PBE0-D3(BJ)//ωB97X-D3(BJ) predicts that the gas-phase protolysis Sn(CH3O)2(CH3)2 + CH3OH → Sn(CH3O)3(CH3) + CH4 has an enthalpy of reaction at 298 K of -38.8 kJ/mol.
RPBE ΔSCF on r²SCAN+rVV10 geometries predicts that a surface W atom (bonded to 2 O and 10 W, and to Cl of the adsorbate; 1.1 Å below the adsorbate-free surface's top heavy atom) beside reacted SiMe3Cl (split into C3H9Si (on O) and Cl (on W)) on half-monolayer (2×1) phase of O in triply coordinated sites on W(110) (coverage 0.88 × 10¹⁴ cm⁻²) (remark: its lab check passed, but had no case like this; other products may be lower) has a W 4f7/2 core-level binding energy relative to E_F (calibrated against one experimental peak) of 31.83 eV and a W 4f7/2 core-level shift with respect to the substrate line of 0.43 eV.
r²SCAN predicts that a Ga atom (bonded to 4 O at 1.80 to 1.92 Å) in amorphous InGaZnO4 generated with a cooling rate of 3 K/ps (no defects, quench #6) (remark: such values missed their lab check; a learned potential made the glass) has a ⁷¹Ga C_Q of -22.9 MHz and an asymmetry parameter η of the electric field gradient tensor of 0.65.
PBEsol predicts that the band of the O-H stretch of hydrogen-bonded OH bonded to two Al (the 2nd highest in wavenumber of 4 such; one mode per cell) at the reacting site after the step O-H* + (O)2HfCl2* → (O)3HfCl* + HCl (earlier: HfCl4 binds at O-H and loses Cl as HCl, then the grafted group loses Cl as HCl to another O-H) on hydroxyl-covered (0001) face of alpha-Al2O3 with 15.3 bridged OH groups/nm² (1.4 nm² surface cell) (remark: not checked against measurements; the product may have lower forms; rough, from few k-points) has an IR intensity per cell summed over both in-plane directions of 660 km/mol.
PBEsol gives randomly distributed Mo_Ta substitutional defects in tantalum monocarbide [#225] (concentration 24% on the tantalum sublattice, 12.0 per 100 sites overall) a closest Mo···Mo contact of 2.81 Å, a minimum interatomic distance r_min for Mo-Ta pairs of 2.94 Å, a minimum interatomic distance r_min for Mo-C pairs of 2.07 Å, a closest Ta···Ta contact of 3.04 Å, a minimum interatomic distance r_min for Ta-C pairs of 2.14 Å and a closest C···C contact of 2.98 Å.
PBEsol gives monoclinic P21/c Hf0.75Zr0.25O2 with uncompensated V_O on 6.25% of the O sites (stress-free, Hf24Zr8O60 SQS supercell, one configuration) (remark: not checked against measurements) an energy relative to the polar orthorhombic Pca2_1 phase of -40.7 meV per formula unit.
r²SCAN+rVV10 gives Ag_4 adsorbed on TMS-functionalized α-cristobalite SiO2(101) (2.4 O-TMS and 2.4 OH groups per nm²) (lowest-energy 3D or upright configuration) (remark: may include a change of the surface itself; an atom lies within the surface) a minimum Ag–Ag distance within the cluster of 2.61 Å, a d_min to surface H of 2.34 Å, a Bader net charge on the supported cluster (positive = electron-deficient) of 0.17 e, a μ_spin(cluster), Hirshfeld of 0.0 μB and a cluster/support interaction energy with the isolated cluster kept at its adsorbed geometry (positive for attraction) of 1.80 eV.
HSE06 on r²SCAN geometries gives an O atom (bonded to 1 Ga and 2 Zn; 2.67 Å from the defect) at an O vacancy holding one H (charge -1; as H on metal; the missing O was bonded to 1 Ga and 2 Zn; nearest metals Zn at 1.5 Å, Zn at 2.1 Å, Ga at 2.7 Å, Ga at 2.9 Å and Ga at 3.4 Å) in non-crystalline Ga-Zn oxide of metal composition Ga:Zn = 1:1 (remark: such values missed their lab check; a learned potential made the glass; metals trap two of the electrons) a ¹⁷O quadrupolar coupling constant C_Q of 5.11 MHz.